Crystal & Symmetry & System & lab value & Theory & Remark & E$_{vac}$ − E$_{VBM}$ [eV] \\
\hline
K$_3$LaO$_6$ & P2$_1$3, No. 198 & (100) surface plane & - & r²SCAN & - & 3.4 \\
Ca$_3$Li$_4$Si$_2$N$_6$ & P$\bar{1}$, No. 2 & (11$\bar{1}$) surface plane & - & r²SCAN & - & 3.3 \\
GeMoO$_4$ & P2$_1$2$_1$2, No. 18 & (101) surface plane & - & r2SCAN+U & - & 6.3 \\
Ca$_4$P$_2$O & I$\bar{4}$2d, No. 122 & (100) surface plane & - & r2SCAN+rVV10 & - & 3.8 \\
BeMgS$_2$ & I$\bar{4}$2d, No. 122 & (102) surface plane & - & r²SCAN & - & 6.7 \\
Nb$_2$CaSe$_4$ & Pbcn, No. 60 & (100) surface plane & - & r²SCAN & - & 1.4 \\
rock-salt SrTe & - & (100) surface plane & - & r2SCAN+rVV10 & - & 4.7 \\
LiBi3SiO7 & P63 & (11-20) surface & - & r²SCAN & - & 5.2 \\
AlMo$_3$Si$_2$N$_8$H$_3$O & Cm, No. 8 & (010) surface plane & - & r2SCAN+D4 & - & 4.9 \\
BeBa$_2$Sb$_2$ & Ibam, No. 72 & (100) surface plane & - & r2SCAN+rVV10 & - & 2.8 \\
GaCuBa$_2$S$_4$ & I$\bar{4}$, No. 82 & (100) surface plane & - & r²SCAN & - & 4.6 \\
Zr$_2$ThN$_4$ & Cmcm, No. 63 & (130) surface plane & - & r²SCAN & - & 3.4 \\
layered α-AlLiO$_2$ & - & (10$\bar{1}$4) surface plane & - & PBEsol & - & 6.0 \\
YNdB$_2$N$_4$ & R32, No. 155 & (01$\bar{1}$2) surface plane & - & r²SCAN & 4f levels left out & 3.2 \\
CuI & P-3m1 & (0001) surface & CuI (F-43m): ionisation energy 6 eV (photoemission threshold) & r2SCAN+D4 & - & 4.9 \\
λ-Ta$_2$O$_5$ & - & (110) surface plane & - & r²SCAN & - & 6.8 \\